Calculated properties

DFT-PBEsol run on cubic Ta₆SnSb in #200 (remark: doubtful) finished: DOS near EF (about ±0.4 eV) = 0.679 states/eV per atom
DFT-HSE06 run on delafossite CuInO2 in R-3m finished: calculated band gap Eg = 1.52 eV
DFT (LDA) run on trigonal TiSnS₂Se₂ in #156, neutral V_Se center (next to 3 Ti), 24-site supercell finished: calculated largest gap near EF = 0.268 eV, calculated energy gap between occupied and unoccupied states = 0.000 eV
DFT-PBE run on SnSi2Ge3 in P3m1, neutral Sn interstitial, 24-atom cell finished: DOS near EF (about ±0.4 eV) = 0.281 states/eV per atom
DFT-PBEsol run on orthorhombic ZrTiSi₂ in #31 finished: DOS near EF (about ±0.2 eV) = 0.303 states/eV per atom
MACE-MPA-0 (machine-learned potential) run on orthorhombic TiSnO₄ in #65, (0 1 0) facet, 10.0-Å-thick slab finished: surface energy = 0.83 J/m2
HSE06@PBE run on Ga4AlAs5 in Imm2, (100) surface, 4.0 Å film finished: ionization potential = 5.73 eV
LAK run on rhombohedral Cd₂SeTe in #160, neutral V_Te center, in-plane biaxial strain of -1.2%, (0001) orientation (pseudocubic {111}), 28-atom simulation cell finished: calculated largest gap near EF = 1.455 eV, calculated energy gap between occupied and unoccupied states = 1.455 eV
MACE-MPA-0+D3(BJ) (machine-learned potential) run on orthorhombic TiPtSi in #62, (0 1 0) facet, 3.8-Å-thick slab finished: surface energy = 2.74 J/m2
PW91 run on alpha-quartz SiO₂, (101̄0) facet, 5.7-Å-thick slab finished: electron affinity = 5.15 eV; vs experiment: SiO2 (amorphous): electron affinity 0.9 eV (300 K, approximate)
DFT-PBEsol run on delafossite PdCoO2 in R-3m finished: ⟨vF⟩ = 3.861 10⁵ m/s
DFT-PBE run on Ni3SO6 in R3, neutral Ni vacancy (site 1 of 3), 40-atom cell finished: average outward displacement of the defect's nearest neighbors = 0.041 angstrom, maximum host-atom displacement = 0.382 angstrom
DFT (LDA) run on La2Pd4AsP3 in Amm2 finished: V/N = 17.3 A^3/atom
DFT-PBE run on rhombohedral PbGeO₃ in #161, neutral V_Ge center, 30-site supercell finished: average outward displacement of the defect's nearest neighbors = 0.220 angstrom, maximum host-atom displacement = 0.654 angstrom
DFT-PBE run on Pt3Ni5Si8 in Pm, neutral Ni vacancy (site 4 of 5), 32-atom cell finished: average outward displacement of the defect's nearest neighbors = -0.063 angstrom, maximum host-atom displacement = 0.251 angstrom
SevenNet-0+D3(BJ) (machine-learned potential) run on monoclinic In₃Ga₂Sb₅ in #5 (remark: without LO-TO splitting) finished: highest phonon wavenumber at q = 0 (without LO–TO splitting) = 184 cm^-1